Calculated properties

Formula  Space group  Method  Incompressibility [GPa]
Bi4PO4I  C2/m  SevenNet-l3i5 (machine-learned potential)  47